[HSE06 on r2SCAN geometries] amorphous InGaZnO4 of low density (5.53 g/cm³), O atom (bonded to 3 In; 3.06 Å from the defect) at an O vacancy holding one H (charge +1; as H on metal; the missing O was bonded to 2 In and 1 Zn; nearest metals In at 1.9 Å, In at 2.0 Å, In at 3.2 Å, Zn at 3.4 Å and In at 3.4 Å) (remark: such values missed their lab check; a learned potential made the glass; includes a lasting rearrangement of the glass): quadrupole coupling C_Q of ¹⁷O = 4.55 MHz